Calculated properties

compound	symmetry	method	bulk modulus [GPa]
AuIrSe$_{2}$	R$\bar{3}$m	PET-OMat-S (machine-learned potential)	92